Calculated properties

Task: estimate the RPBE molecular dynamics result for one impact of a neutral 25 eV Ne atom on one-layer-thick 2D MoS<sub>2</sub> (normal incidence, impact parameters 1.44 Å and 1.89 Å to two topmost S atoms, T = 0 K) (remark: not checked against measurements; one trajectory, not a mean).
Answer: largest energy transferred to a single slab atom 2.37 eV